[PBEsol] Al3In [I4/mmm], +1% biaxial strain in the (001) plane (remark: doubtful: the k-mesh, or the interpolation on it, may be too coarse): strain energy Es = 0.786 meV/atom, mean biaxial stress (tension positive) = 0.356 GPa
[LDA] YRh3C [Pm-3m], -1.5% uniaxial strain along [111]: strain energy Es = 2.208 meV/atom, uniaxial tensile stress (negative in compression) = -3.445 GPa
[PBE] hexagonal-diamond germanium [No. 194], +3.6% equibiaxial strain in (10-10): strain energy Es = 26.14 meV/atom, mean biaxial stress (tension positive) = 4.455 GPa
[SevenNet-0 (machine-learned potential)] LaPd2Ge2 [No. 139], +3% [100] uniaxial strain, lateral dimensions fixed: strain energy Es = 7.383 meV/atom, uniaxial tensile stress (negative in compression) = 3.776 GPa
[vdW-DF-C09] In4Te2SeS [No. 156], -0.75% equibiaxial strain in (0001): strain energy Es = 0.781 meV/atom, mean biaxial stress (tension positive) = -0.545 GPa
[Tersoff (force field)] zincblende Si0.5Ge0.5 [No. 216], +1.8% shear, axes [110] and [001]: strain energy Es = 1.498 meV/atom, shear stress = 1.253 GPa
[SevenNet-l3i5 (machine-learned potential)] CoZn5O6 [P3m1], +2% biaxial strain in the (0001) plane: strain energy Es = 5.580 meV/atom, mean biaxial stress (tension positive) = 3.536 GPa
[PET-OMat-S (machine-learned potential)] Hf8N5 [No. 115], +1.2% strain applied along the [001] axis: strain energy Es = 1.588 meV/atom, uniaxial tensile stress (negative in compression) = 2.882 GPa
[PET-MAD-S 1.6 (machine-learned potential)] α-zirconium, -3.6% equibiaxial strain in (0001): strain energy Es = 32.69 meV/atom, mean biaxial stress (tension positive) = -6.147 GPa
[MACE-MPA-0 (machine-learned potential)] NaLiNb2O6 [No. 146], -2.4% [0001] uniaxial strain, lateral dimensions fixed: strain energy Es = 3.878 meV/atom, uniaxial tensile stress (negative in compression) = -4.371 GPa
[EAM (force field)] 4H-silver, +6.75% shear, axes [1-100] and [0001]: strain energy Es = 5.546 meV/atom, shear stress = 1.465 GPa
[PBEsol] Ga2AlAs3 [No. 156], +3% equibiaxial strain in (0001): strain energy Es = 19.13 meV/atom, mean biaxial stress (tension positive) = 4.240 GPa
[SevenNet-l3i5 (machine-learned potential)] ScCu3In2O6 [No. 12], +1.5% strain applied along the [010] axis: strain energy Es = 1.099 meV/atom, uniaxial tensile stress (negative in compression) = 1.683 GPa
[PET-MAD-S 1.6 (machine-learned potential)] ordered AlW0.5Mo0.5 [No. 12], -1% equibiaxial strain in (001): strain energy Es = 3.719 meV/atom, mean biaxial stress (tension positive) = -4.031 GPa
[PBEsol+D3] indium monosulfide, 2D form, biaxially strained in plane by +6%: strain energy Es = 50.64 meV/atom, average in-plane stress (tensile positive) = 3.729 N/m
[LDA] PdPtCo2O4 [No. 12], -1% equibiaxial strain in (010) (remark: doubtful): strain energy Es = 3.942 meV/atom